According to PET-OMat-S (machine-learned potential), the (100) surface plane of zircon-type PrCrO4 (10.8 Å thin film) has a surface energy of 0.41 J/m2. According to r2SCAN+D3(BJ), the (311) surface plane of simple cubic Po (6.0 Å thin film) (remark: doubtful: it includes the strain energy of another functional's geometry) has a surface energy of 0.36 J/m2. According to PBEsol, the (11-20) surface plane of ordered Ba0.5Ca0.5As in P-6m2 (9.4 Å thin film) has a surface energy of 0.78 J/m2. According to SevenNet-l3i5 (machine-learned potential), the (110) surface plane of fergusonite LaNbO4 in C2/c (9.8 Å thin film) (remark: doubtful) has a surface energy of 0.79 J/m2.